Calculated properties

Task: estimate the GGA-PBEsol result for CdZnNb$_{2}$S$_{7}$ (C2) (+0.75% biaxial strain in the (001) plane).
Answer: calculated lowest direct band-gap energy E$_{dir}$ 0.665 eV